Within rVV10, Mo1 P1 in P-6m2 ([1-100] axis strained uniaxially by +2.4%) is found to have a density of electronic states g(E) within roughly 0.2 eV on either side of the Fermi level of 0.460 states/eV per atom, a mean carrier speed at the Fermi energy of 5.437 10⁵ m/s, a ΔE vs. the undeformed cell of 6.755 meV atom⁻¹ and a uniaxial normal stress (compression negative) of 6.016 GPa.
Ge1 La3 Zn2 in Cmmm was studied in PBEsol+D3(BJ) (remark: doubtful: it includes the strain energy of another functional's geometry), where its formation energy per atom equals -0.44 eV/atom.